First-principles data

H transfer from HCOOH* to hfac* to form Hhfac* and HCOO* on the Ir(100) surface (Hhfac: hexafluoroacetylacetone (enol), hfac: hexafluoroacetylacetonate) was studied in harmonic transition-state theory on r2SCAN+rVV10//rev-vdW-DF2 (remark: the same calculation in rev-vdW-DF2 missed its lab check on barriers), where its lg(k_f/s⁻¹) at 200 °C, site-normalised, unit coverages equals 11.4, its lg(k_f/s⁻¹) at 300 °C, site-normalised, unit coverages equals 11.5, its lg(k_f/s⁻¹) at 400 °C, site-normalised, unit coverages equals 11.6 and its log10 of the backward rate constant in site⁻¹ s⁻¹ at 300 °C and unit coverages equals 6.4.

the aqueous oxidation of the Zn-Te bond of Zn(OH)(H2O)2-TeH (a cluster model of ZnTe) by H2O2 (3 further explicit waters, etchant at 1 mol/L, multistep oxidation) was studied in PBE0-D3(BJ)/SMD//B3LYP-D4 (remark: this method missed its lab check; includes the metal's uptake of water; the metal may hold too few waters), where its Gibbs energy change ΔG for forming the prereaction complex from the separated reactants at 25 °C equals -12.6 kJ mol⁻¹, its Gibbs free energy of the first transition state (Zn-O bond formation and H transfer) relative to the separated reactants at 25 °C equals 23.1 kJ mol⁻¹, its free energy at 25 °C of the intermediate with the bond unbroken and a new non-aqua ligand on the metal centre, relative to the isolated reactants equals -7.7 kJ mol⁻¹, its ΔG‡ of TS2 measured from the separated reactants at 25 °C (Te–O formation with Zn–Te and O–O scission and H transfer) equals 73.2 kJ mol⁻¹ and its ΔG of the product complex vs. separated reactants (25 °C) equals -194.6 kJ mol⁻¹.

A C atom (bonded to O and Cr; one of 5 alike) of intact adsorbed Cr(CO)6 on hydroxylated monoclinic HfO2(-111), with 2.3 terminal OH and 2.3 bridging OH per nm² (coverage 0.76 per nm²) was studied in PBEsol ΔSCF on r2SCAN+rVV10 geometries (remark: its lab check passed, but had no case like this; a bond of the surface opens; less sure, as electrons probably drifted into a level that the hole pulls down), where its binding energy E_b of the carbon 1s level with respect to the vacuum level of the surface without adsorbates (calibrated to one measured line) equals 291.85 eV.

The band of the scissor of OH2 bonded to La (one mode per cell) at the reacting site after the step La-O-H* + Hf(NMe2)4 → La-O-Hf(NMe2)3* + HNMe2 (earlier: LaCp3 binds at O-H and loses Cp as CpH, then H2O replaces the grafted group's Cp with OH, releasing CpH (twice)) on hydroxylated α-cristobalite SiO2(101) (single silanols, 4.9 OH/nm²) (1.6 nm² cell) was studied in PBEsol (remark: not checked against measurements; another conformer than in r2SCAN+rVV10; other bonds also changed, which the equation doesn't show; the product may have lower forms), where its out-of-plane IR intensity per cell equals 14 km/mol.

the reaction Mo(PhEt)2* → Mo(PhEt)* + PhEt* on Mo(110) precovered with 9.1 CO per nm² (1.75 nm² cell, PhEt: ethylbenzene) was studied in optB88-vdW//rev-vdW-DF2 (remark: the same calculation in rev-vdW-DF2 missed its lab check on clean surfaces' barriers; includes a transfer of charge that depends on the cell, and is probably overstated; the path may rise further; only an estimate, as no saddle converged), where its forward barrier E_a,fwd, referenced to the adsorbed reactant equals 1.36 eV.

the aqueous reaction of H3PO4 with GeF3-NH2 (a model cluster for the oxidised surface of germanium nitride) that breaks the Ge–N bond (3 further explicit waters, etchant at 1 mol/L, associative path) was studied in PBE0-D3(BJ)/SMD//B3LYP-D4 (remark: this method missed its lab check), where its Gibbs energy change ΔG for forming the prereaction complex from the separated reactants at 25 °C equals 23.3 kJ mol⁻¹, its relative free energy ΔG of the adduct IM1 at 25 °C (separated reactants taken as zero) equals -50.6 kJ mol⁻¹, its Gibbs free energy of TS2 (Ge–O bond formation) relative to the separated reactants at 25 °C equals -30.8 kJ mol⁻¹, its free energy of intermediate 2 (an adduct) with respect to the isolated reactants at 25 °C equals -89.0 kJ mol⁻¹, its Gibbs free energy of the third transition state (Ge–N cleavage with 3 H transfers) relative to the separated reactants at 25 °C equals 0.1 kJ mol⁻¹ and its ΔG of the product complex vs. separated reactants (25 °C) equals -77.5 kJ mol⁻¹.

the reaction RhCp(CO)2* + O* → Rh(CO)2* + cyclo[CH(O)CHCHCHCH]* on Rh(211) was studied in harmonic transition-state theory on optB88-vdW//rev-vdW-DF2 (remark: the same calculation in rev-vdW-DF2 missed its lab check on barriers; the barrier may be far too high, as the path may not begin at the reactant's lowest pose), where its log10 of the backward rate constant in site⁻¹ s⁻¹ at 300 °C and unit coverages equals 4.7.

Within optB88-vdW//rev-vdW-DF2, the reaction WCl5* + Si* → WCl4* + SiCl* on Si-terminated tetragonal WSi2(112) precovered with 14.5 Si per nm² (1.24 nm² cell) (remark: the same calculation in rev-vdW-DF2 missed its lab check on clean surfaces' barriers; the surface itself rearranges; an adsorbed state may be short-lived; the layer rearranges into a lower form than its reference; the barrier may be too high, as the path starts above the reactants' lowest state; the search may have missed a lower arrangement of the layer; the path may rise further; only an estimate, as no saddle converged; further bonds break past the saddle) is found to have a reverse activation energy relative to the separately adsorbed products of 2.40 eV.

Within r2SCAN+rVV10, a shorted capacitor of wurtzite AlN (0001) between Ti-ended TiN(111) electrodes (8 cation planes thick, rock-salt TiN strained to fit the film, abrupt single-domain model, with 2/3 N added for each outermost cation at its top interface, polarized toward the top interface) (remark: not checked against measurements) is found to have a zero-field P_z of the mid-film structure (layered hexagonal reference) of 137.4 μC cm⁻², a displacement field D in the middle of the film of 139.4 μC cm⁻², an out-of-plane lattice strain in the center of the film relative to bulk under the same in-plane strain of 0.2 % and an average out-of-plane polar cation–anion displacement in the bulk of 0.59 Å.

Within PW6B95-D3(BJ)//ωB97X-D3(BJ), the gas-phase proton-transfer reaction TaClF4 + HCl → TaCl2F3 + HF (remark: the same calculation in ωB97M-V missed its lab check on activation energies; the saddle lies below the separated products) is found to have an enthalpy of activation at 298 K (singlet pathway, from separated reactants) of 19.3 kJ mol⁻¹.

A surface Al atom (bonded to 3 O, and to Cl of the adsorbate; 0.3 Å below the adsorbate-free surface's top heavy atom) beside intact adsorbed SiH2Cl2 on clean a-Al2O3 slab (coverage 0.90 per nm²) was studied in r2SCAN on r2SCAN+rVV10 geometries (remark: one small patch, and a learned potential made the glass; at best metastable, as a reacted form is lower), where its initial-state Bader charge of Al (no core hole) equals 2.45 e and its final-state partial charge on Al from Bader analysis, including the charge of the core hole equals 2.86 e.

Ti on La's site in hexagonal La2O3 (space group P-3m1) (charge 0, spin 1/2, about Cs symmetry, nucleus: Ti with 4 O at 1.91 to 2.03 Å, part of the defect and with the most spin) was studied in HSE06 (remark: transition-metal guests' couplings missed their lab check; much of the isotropic part may be the PAW potential's error; the orbital term is left out, and may be large), where its isotropic HFCC of titanium-47 equals 45.4 MHz.